Calculated properties

Calculations on Cs2Tl2Se3 [#12] with r²SCAN+rVV10 yield a VB1–VB2 splitting of 0.74 eV.
Calculations on PmP3O9 [Cc] with r2SCAN meta-GGA yield a VB1–VB2 splitting of 0.00 eV.
Calculations on KSeF5 [#62] with r2SCAN meta-GGA yield a VB1–VB2 splitting of 0.00 eV.
Calculations on CaIn2O4 [Pnma] with r2SCAN meta-GGA yield a VB1–VB2 splitting of 0.00 eV.